[PBEsol+DMFT] FePt3 in Cmcm, no. 63, on the lattice of FeIr3: computed electronic band gap = 0.00 eV
[LDA (VWN)] Ge2La2OY2 in I4/mmm, no. 139: DOS near EF (about ±0.2 eV) = 0.993 states/eV per atom
[PBEsol] ZrMn4In in F-43m, spins up-up-down-down: cell volume per atom = 13.7 Å³/atom
[PBEsol] Ag2Cu4Pd3Sn3 in P3m1, no. 156: DOS near EF (about ±0.4 eV) = 0.320 states/eV per atom
[LDA] I6NbV in P-31m, no. 162, -0.75% uniaxial strain along [11-20]: computed electronic band gap = 0.00 eV
[LDA] AlC2Nb2Ti in P63/mmc, no. 194: cell volume per atom = 12.6 Å³/atom
[LDA] CO3Pb in Pmmn, no. 59, at 2 GPa (remark: doubtful): direction-averaged hole mass mh (harmonic mean) = 2.422 mₑ
[MACE-MPA-0 (machine-learned potential)] B2FeIrLu in I-4m2, no. 119: formation energy from the elements = -0.56 eV per atom
[PBEsol] FePd9Ti2 in P4/mmm, no. 123, +1.5% shear strain between [001] and [100]: DOS near EF (about ±0.4 eV) = 0.623 states/eV per atom, spin polarization ratio near the Fermi energy = -26.69 %, largest local magnetic moment (spin contribution) = 3.422 Bohr magnetons, E_strain = 1.253 meV atom⁻¹, σ_shear = 1.861 GPa
[r2SCAN] Ga2In5Sb7 in R3m, no. 160: cell volume per atom = 33.4 Å³/atom
[HSE06] Pd2PtSc in P4/mmm, no. 123: lowest q = 0 optical phonon frequency ν_opt (minus sign if imaginary) = 123.5 cm^-1
[PBEsol] Lu2GaSi2 in Immm: cell volume per atom = 18.5 Å³/atom
[HSE06] Ge2N8SiTi3 in R3m, no. 160: computed minimum vertical band gap = 0.607 eV
[r2SCAN+rVV10] C10H14MgN4O8 in P-1, no. 2, at 3 GPa (remark: doubtful): direction-averaged hole mass mh (harmonic mean) = 3.302 mₑ
[MACE-MPA-0 (machine-learned potential)] Nb2Si3V2 in C2/m, no. 12: K0 = 155 GPa
[rev-vdW-DF2] Ge3SSe3Te2 in P3m1, -1.2% biaxial strain in the (0001) plane: DOS near EF (about ±0.2 eV) = 0.479 states/eV per atom, mean biaxial stress (tension positive) = -1.331 GPa
[PBEsol] As6MoTaW4 in P3m1, no. 156, -0.8% uniaxial strain along [0001]: DOS near EF (about ±0.4 eV) = 0.971 states/eV per atom, E_strain = 0.988 meV atom⁻¹, uniaxial normal stress (compression negative) = -1.936 GPa
[r2SCAN] Fe5Pb in P-3m1: magnetization M = 2.24 μB/atom
[optB86b-vdW] C2H6N10O2 in P-1, no. 2, -1% biaxial strain in the (001) plane (remark: doubtful): conduction-band effective mass = 3.57 mₑ
[HSE06] Hg2SeTe in P-4m2, no. 115, P-4m2 order with 67% unlike pairs: computed electronic band gap = 0.00 eV
[PBEsol] Ga9Mn3Y in C2/m, no. 12: DOS near EF (about ±0.4 eV) = 0.634 states/eV per atom
[PBEsol+SOC] InNNd2O3 in I4mm, no. 107: largest local magnetic moment (spin contribution) = 2.822 Bohr magnetons, largest single-atom μ_orb (magnitude) = 1.985 Bohr magnetons
[HSE06] Br2Cl4SeTl2 in I4/mmm, no. 139: cell volume per atom = 29.8 Å³/atom
[r2SCAN] La2Cu2Ag in Immm: computed electronic band gap = 0.00 eV